Formula; Space group; System; Functional; Result
KNiVO4·H2O; Pmn21, orthorhombic; -; r2SCAN+U; "energy above the ground-state hull 13 meV per atom; density 3.35 g cm⁻³"
Tl2PtI4Br2; C2/m; -; r2SCAN+rVV10; "Vzz(Tl) -4.51 ×10²¹ V/m²; asymmetry parameter η of the Tl EFG tensor 0.73; Vzz(I) 75.2 ×10²¹ V/m²; asymmetry parameter η of the I EFG tensor 0.08; magnitude of CQ(I) 1251 MHz; maximum iodine nuclear quadrupole resonance (NQR) frequency 375 MHz"
IrSc3C4; Immm, orthorhombic; -; r2SCAN meta-GGA; "shear modulus of elasticity 125 GPa; E 310 GPa; Poisson's ratio (μ) 0.24; density 6.69 g cm⁻³; bulk modulus 196 GPa; universal anisotropy index A^U 0.20"
Fe2Ge3; R-3c, rhombohedral; -; r2SCAN meta-GGA; "maximum local spin magnetic moment μ_spin within a sphere 1.85 Bohr magnetons; energy of the most stable non-altermagnetic spin configuration with respect to the most stable altermagnetic one -49 meV per magnetic atom"
CuNi2B2; P4/mbm, tetragonal; -; r2SCAN meta-GGA; "⟨V_Bader⟩(Ni) 9.1 Å³; ⟨V_Bader⟩(Cu) 9.6 Å³; ⟨V_Bader⟩(B) 7.3 Å³"
tin(II) sulfate; P-1, triclinic; -; r2SCAN+rVV10; "Vzz(Sn) -18.4 ×10²¹ V/m²; asymmetry parameter η of the Sn EFG tensor 0.06; Vzz(S) 1.38 ×10²¹ V/m²; asymmetry parameter η of the S EFG tensor 0.87; magnitude of CQ(S) 2.31 MHz; maximum sulfur nuclear quadrupole resonance (NQR) frequency 1.29 MHz"
Ca4PdGe; C2/c; -; r2SCAN meta-GGA; "450 nm reflectance 46 %; 550 nm reflectance 51 %; 633 nm reflectance 54 %; 650 nm reflectance 54 %"
Rh2FeSr2; C2/c, monoclinic; -; r2SCAN meta-GGA; "minimum Fe–Rh interatomic distance 2.46 Å; minimum Sr–Rh interatomic distance 3.13 Å"
USr2Li2Te5; C2/m, monoclinic; -; r2SCAN+rVV10; electron band mass 5.70 m_e
HfTi3Cu2; P4mm; -; r2SCAN meta-GGA; worst-axis ρ0λ 34.8 ×10⁻¹⁶ Ω m²
CsK2TlBr6; R3; -; r2SCAN+rVV10; "Vzz(Cs) 4.69 ×10²¹ V/m²; asymmetry parameter η of the Cs EFG tensor 0.00; magnitude of CQ(Cs) 0.389 MHz; maximum cesium nuclear quadrupole resonance (NQR) frequency 0.083 MHz; Vzz(Tl) -1.45 ×10²¹ V/m²; asymmetry parameter η of the Tl EFG tensor 0.00"
CsSrPdF6; Imma; -; HSE06 hybrid DFT; max abs(m) in Pd atomic spheres 0.61 Bohr magnetons
LiFr2AsO4; Cmc21, orthorhombic; -; r2SCAN meta-GGA; "⟨V_Bader⟩(Fr) 38.1 Å³; ⟨V_Bader⟩(Li) 3.2 Å³; ⟨V_Bader⟩(As) 7.9 Å³; ⟨V_Bader⟩(O) 17.9 Å³"
Lu2BaF8; C2/m, monoclinic; -; r2SCAN meta-GGA; "magnitude of CQ(Lu) 703 MHz; maximum lutetium nuclear quadrupole resonance (NQR) frequency 151 MHz"
Ag2Ga2Sn; P4/mbm; -; r2SCAN meta-GGA; density of states at the Fermi level 0.36 per eV per atom
Ni9MnZr2; P4/mmm, tetragonal; -; r2SCAN meta-GGA; "⟨V_Bader⟩(Zr) 11.9 Å³; ⟨V_Bader⟩(Mn) 10.4 Å³; ⟨V_Bader⟩(Ni) 12.6 Å³"
W2Cs3Cl9; P63/mmc, hexagonal; -; r2SCAN+U+rVV10; "theoretical minimum vertical gap between the valence and conduction bands 4.08 eV; theoretical band gap with SOC 3.79 eV"
SnAuYS3; Cmcm, orthorhombic; -; r2SCAN meta-GGA; theoretical band-gap energy 1.06 eV
NiCs4As2; R-3m, rhombohedral; -; r2SCAN+rVV10; paramagnetic Curie temperature θp -41 K
Ga3Fe3Mn2; Pmmm, orthorhombic; -; r2SCAN meta-GGA; density of states at the Fermi level 0.51 per eV per atom
In4Rh2SrBa; Amm2, orthorhombic; -; r2SCAN meta-GGA; "interband imaginary permittivity ε″ at 0.5 eV 49; interband imaginary permittivity ε″ at 0.75 eV 35; interband imaginary permittivity ε″ at 1 eV 29; interband imaginary permittivity ε″ at 1.25 eV 25; interband imaginary permittivity ε″ at 1.5 eV 20; interband imaginary permittivity ε″ at 2 eV 13"
Ga2Y5As; I4/mcm, tetragonal; -; r2SCAN meta-GGA; "Vzz(Ga) -5.56 ×10²¹ V/m²; asymmetry parameter η of the Ga EFG tensor 0.10; magnitude of CQ(Ga) 23.0 MHz; maximum gallium nuclear quadrupole resonance (NQR) frequency 11.5 MHz; Vzz(As) -5.30 ×10²¹ V/m²; asymmetry parameter η of the As EFG tensor 0.00"
PtCaAs; I41md, tetragonal; -; r2SCAN meta-GGA; "Re(ε) at 633 nm 1.9; imaginary part of the relative permittivity at 633 nm 16"
Pt2Rh5Ni2; C2/m, monoclinic; -; r2SCAN meta-GGA; "⟨V_Bader⟩(Ni) 10.3 Å³; ⟨V_Bader⟩(Rh) 13.9 Å³; ⟨V_Bader⟩(Pt) 16.2 Å³"
Ti2TlC; P63/mmc; -; r2SCAN meta-GGA; "interband imaginary permittivity ε″ at 0.5 eV 23; interband imaginary permittivity ε″ at 0.75 eV 36; interband imaginary permittivity ε″ at 1 eV 31; interband imaginary permittivity ε″ at 1.25 eV 25; interband imaginary permittivity ε″ at 1.5 eV 24; interband imaginary permittivity ε″ at 2 eV 23"
HfMgK2S4; P2/m, monoclinic; -; r2SCAN shifted to the HSE06 gap; "n(589 nm) at 32° from c 2.26; n (λ = 589 nm, E at 15° to a) 2.45; refractive index along the b axis at 589 nm 2.51"
Al2PtCa; R3m, rhombohedral; -; r2SCAN meta-GGA; "unscreened intraband plasma energy 5.35 eV; lowest of the three principal unscreened plasma energies 4.64 eV; energy of the lowest plasmon mode 13.72 eV; Q_LSP (−ε′/ε″) at 633 nm 0.46; αs (opaque sample) 40 %; daylight transmittance of a 10 nm film 41 %"
Ba5Sr2Au4; C2/m; -; r2SCAN meta-GGA; "Vzz(Sr) 1.25 ×10²¹ V/m²; asymmetry parameter η of the Sr EFG tensor 0.92; magnitude of CQ(Sr) 9.20 MHz; maximum strontium nuclear quadrupole resonance (NQR) frequency 1.42 MHz"
GaNi5P2; Immm, orthorhombic; -; r2SCAN meta-GGA; "interband imaginary permittivity ε″ at 3 eV 9.0; interband imaginary permittivity ε″ at 5 eV 8.8"
RuFeSr2O6; Fm-3m, cubic; -; r2SCAN+U; "magnitude of CQ(O) 5.10 MHz; maximum oxygen nuclear quadrupole resonance (NQR) frequency 1.53 MHz"
GaNb4C2N; P-6m2, hexagonal; -; r2SCAN meta-GGA; "per-atom electron population of the occupied Nb(4d) states 3.6; niobium 4d band centre (filled states only, Fermi level at zero) -3.67 eV; per-atom electron population of the occupied Ga(4s) states 1.1; gallium 4s band centre (filled states only, Fermi level at zero) -6.58 eV; per-atom electron population of the occupied Ga(4p) states 2.1; gallium 4p band centre (filled states only, Fermi level at zero) -3.10 eV"
Ba3AlSn2O9; P-3m1; 119Sn Mössbauer spectrum; r2SCAN meta-GGA; "isomer shift at Sn nuclei (CaSnO3 or SnO2 standard) 0.05 mm/s; quadrupolar splitting for Sn 0.03 mm/s; Vzz(Sn) -0.31 ×10²¹ V/m²; asymmetry parameter η of the Sn EFG tensor 0.00"